First-principles data

r2SCAN run on Ge3Se2SiTe2Zr4 in Fmm2 finished: mean distance from Ge to its 8 nearest neighbours = 2.732 Å
MACE-MPA-0+D3(BJ) (machine-learned potential) run on β-Cu2HgI4 in I-42m, -3% uniaxial strain along [001] finished: energy relative to the unstrained cell = 1.031 meV/atom, uniaxial stress, positive in tension = -0.329 GPa
HSE06 run on AlF5Mn in Immm, +0.8% biaxial strain in the (100) plane finished: largest spin moment on one atom = 4.424 μB, energy relative to the unstrained cell = 1.117 meV/atom, mean in-plane stress, positive in tension = 1.790 GPa; vs measured: unstrained AlF5Mn (phase not stated): ordered moment = 4.05 μB (for Mn, 1.2 K)
PBEsol run on BeHg3Se2Te2 in Pmm2 (remark: without LO-TO splitting) finished: highest zone-center phonon = 425 cm⁻¹
revTPSS run on CaGeIn in P3m1 finished: density of states within about 0.2 eV of the Fermi level = 0.366 states/eV per atom, mean Fermi velocity = 6.283 10⁵ m/s
rMS-RPBEl run on Pt2Si3 in P6_3/mmc finished: density of states within about 0.2 eV of the Fermi level = 0.274 states/eV per atom
r2SCAN run on Cu3Pt in P6_3/mmc finished: density of states within about 0.2 eV of the Fermi level = 0.344 states/eV per atom, shear modulus (Hill average) = 52.12 GPa, Young's modulus (Hill average) = 143.1 GPa, energy relative to the Pm-3m structure = 21.91 meV/atom, Poisson's ratio (Hill average) = 0.373, longitudinal speed of sound in a polycrystal = 4.484 km/s
HSE06 run on Sc2Te in I4/mmm (remark: without LO-TO splitting) finished: highest zone-center phonon = 303 cm⁻¹
HSE06 run on BaYPd2Al4 in Amm2 finished: volume = 22 Å³ per atom
r2SCAN run on LiSb3O4Cl2 in Amm2 finished: formation energy = -1.5 eV per atom
optB88-vdW run on As2La3P in P-3m1 finished: lowest optical phonon at the zone centre (negative if imaginary) = 81.27 cm⁻¹
PBEsol run on antiperovskite Cr3NPt (remark: not the ground state; doubtful) finished: density of states within about 0.2 eV of the Fermi level = 1.446 states/eV per atom
r2SCAN run on La4Ru4Si3Ge in I4mm, at 1.5 GPa finished: lattice constant a = 6.017 Å, lattice constant c = 14.11 Å, density = 7.259 g/cm³, mean distance to the nearest neighbour = 2.646 Å, shortest distance from La to its first shell of neighbours = 3.065 Å, longest distance from La to its first shell of neighbours = 3.657 Å
PBEsol run on Al2CoCu in Cmme, on the lattice of IrCuAl2 finished: density of states within about 0.2 eV of the Fermi level = 0.126 states/eV per atom
r2SCAN run on AlPS4 in I-4, -2% biaxial strain in the (001) plane finished: strain normal to the (001) plane = 2.243 %
vdW-DF2 run on Ba2Ga in I4/mmm finished: theoretical band gap = 0.0 eV